DFT results

m-zirconia, interstitial F atom (F_{i}), total magnetic moment 2 μB for q = +1 and 1 μB for q = 0, metastable configuration at q = +1
functional: DD-r²SCAN
remark: the same atoms are lower as another defect; such values missed their lab check
emission bandwidth at 0 K for electron capture by a center of charge +1: 0.58 eV

wurtzite gallium nitride, interstitial Mo atom (Mo_{i}), total spin moment of 2 μB in the +2 charge state and 1 μB in the +1 charge state
functional: DD-r²SCAN
remark: such values missed their lab check
emission linewidth at 0 K for hole capture by the +1 charge state: 0.30 eV

diamond cubic silicon, interstitial Re atom (Re_{i}), total spin moment of 1 μB in the 0 charge state and 2 μB in the -1 charge state
functional: r²SCAN
remark: the spin is unsure; such values missed their lab check
emission linewidth at 0 K for hole capture by the -1 charge state: 0.06 eV

monoclinic hafnium oxide, substitutional Te on the O site (Te_{O}), O site type: 4 × Hf at mean 2.20 Å, spin polarization 1 μB at q = +5 and 0 μB at q = +4, metastable minimum used for q = +4
functional: HISS
remark: it has rearranged away from the named sites; one charge is never the lowest (negative U); an unsure charge correction; the host also self-traps holes; such values missed their lab check
emission linewidth at 0 K for hole capture by the +4 charge state: 0.45 eV

4H-silicon carbide, P-vacancy pair (P_{C}–V_{Si}), Si at the h site, C at the k site, total moment 0 μB for q = -1 and 1 μB for q = -2, metastable geometry for q = -2
functional: HSE06
remark: the same atoms are lower as another defect; such values missed their lab check
emission linewidth at 0 K for hole capture by the -2 charge state: 0.35 eV

corundum (alumina), substitutional Se on the O site (Se_{O}), total spin moment of 0 μB in the +4 charge state and 1 μB in the +3 charge state
functional: r²SCAN
remark: it has rearranged away from the named sites; one charge is never the lowest (negative U); an unsure charge correction; such values missed their lab check
emission bandwidth at 0 K for electron capture by a center of charge +4: 0.67 eV

alpha-quartz silica, Hf-vacancy pair (Hf_{Si}–V_{O}), total spin moment of 1 μB in the +1 charge state and 0 μB in the 0 charge state
functional: r²SCAN
remark: one charge is never the lowest (negative U); such values missed their lab check
emission bandwidth at 0 K for electron capture by a center of charge +1: 0.69 eV

zinc-blende SiGe, interstitial W atom (W_{i}), ordered compound, not a random alloy, M_tot(q = +1) = 1 μB, M_tot(q = 0) = 0 μB
functional: DD-r²SCAN
remark: such values missed their lab check
emission bandwidth at 0 K for electron capture by a center of charge +1: 0.09 eV
emission linewidth at 0 K for hole capture by the 0 charge state: 0.09 eV

beta-silicon nitride in P63/m, substitutional As on the N site (As_{N}), N site surrounded by 3 Si atoms averaging 1.73 Å away, m_tot(q = +2) = 0 μB, m_tot(q = +1) = 1 μB
functional: HISS
remark: one charge is never the lowest (negative U); such values missed their lab check
emission bandwidth at 0 K for electron capture by a center of charge +2: 0.66 eV
emission linewidth at 0 K for hole capture by the +1 charge state: 0.44 eV

IGZO in P2/m, interstitial N atom (N_{i}), ordered cation arrangement, net magnetization 0 μB (q = +5), 1 μB (q = +4)
functional: DD-r²SCAN
remark: a lower electronic state was found; one charge is never the lowest (negative U); an unsure charge correction; such values missed their lab check
emission bandwidth at 0 K for electron capture by a center of charge +5: 0.47 eV

molybdenite (molybdenum disulfide) in P63/mmc, Mo vacancy (V_{Mo}), total spin moment of 0 μB in the 0 charge state and 1 μB in the -1 charge state
functional: HSE06
remark: the spin is unsure; may be a broken-symmetry spin state; such values missed their lab check
emission bandwidth at 0 K for electron capture by a center of charge 0: 0.07 eV
emission linewidth at 0 K for hole capture by the -1 charge state: 0.06 eV

wurtzite aluminum nitride in P63mc, substitutional Ge on the N site (Ge_{N}), total spin moment of 1 μB in the +4 charge state and 2 μB in the +3 charge state
functional: DD-r²SCAN
remark: one charge is never the lowest (negative U); an unsure charge correction; such values missed their lab check
emission bandwidth at 0 K for electron capture by a center of charge +4: 0.56 eV

hafnon (hafnium silicate), Hf vacancy (V_{Hf}), total spin moment of 1 μB in the -1 charge state and 0 μB in the -2 charge state
functional: HSE06
remark: one charge is never the lowest (negative U); such values missed their lab check
emission bandwidth at 0 K for electron capture by a center of charge -1: 0.63 eV

bixbyite indium oxide in Ia-3, substitutional Mo on the In site (Mo_{In}), In site surrounded by 6 O atoms averaging 2.19 Å away, m_tot(q = +3) = 0 μB, m_tot(q = +2) = 1 μB
functional: HSE06
remark: the host also self-traps holes; such values missed their lab check
emission linewidth at 0 K for hole capture by the +2 charge state: 0.47 eV

β-gallium oxide, interstitial Ga (Ga_{i}), total spin moment of 1 μB in the +2 charge state and 0 μB in the +1 charge state
functional: HISS
remark: one charge is never the lowest (negative U); the host also self-traps holes; such values missed their lab check
emission linewidth at 0 K for hole capture by the +1 charge state: 0.58 eV